Computed values

- Sc4InBN6 (space group Cm): DFT-PBEsol ⟨d⟩ from the B site to its 6 NNs 2.121 Å
- Ta6WB7 (space group C2/m): DFT-r2SCAN ⟨d⟩ from the B site to its 6 NNs 2.283 Å